Crystal & Symmetry & Theory & Remark & ΔEf [eV/atom] & experimental value \\
\hline
α-ThSi2-type lanthanum disilicide & - & HSE06 & doubtful: it includes the strain energy of another functional's geometry & -0.7 & formation enthalpy -183 kJ/mol (298 K) \\
Lu3NiGa2Ge3 & P-62m, hexagonal & GGA-PBEsol & - & -0.6 & - \\
Ga3Ge2 & R-3m, rhombohedral & MACE-MPA-0 (machine-learned potential) & doubtful: it relaxed to a cell whose proportions differ from the given one's by over 8% & 0.1 & - \\
Li2GeBr4 & I4/mmm & HSE06 & doubtful: it includes the strain energy of another functional's geometry & -1.0 & - \\
ordered Hf3Al0.5Ga0.5 & P-6m2, hexagonal & SevenNet-0 (machine-learned potential) & - & -0.2 & - \\
V2MoNi & P4/mmm, tetragonal & HSE06 & doubtful: it includes the strain energy of another functional's geometry & 0.0 & - \\
SnZnSeTe & R3m, rhombohedral & HSE06 & doubtful: it includes the strain energy of another functional's geometry & -0.4 & - \\
Co3Ga & Cmcm, orthorhombic & PET-OMat-S (machine-learned potential) & - & -0.1 & - \\
ordered Cd0.5Zn0.5Se & P3m1, trigonal & LDA & - & -0.5 & - \\
magnesium metastannate (MgSnO3) & Cmcm, orthorhombic & WC & doubtful: it includes the strain energy of another functional's geometry & -2.0 & - \\
PbSiCSn & Pmm2, orthorhombic & GGA-PBEsol & - & 0.6 & - \\
La2Rh4FeSb3 & P-4m2 & AM05 & doubtful: it includes the strain energy of another functional's geometry & -0.7 & - \\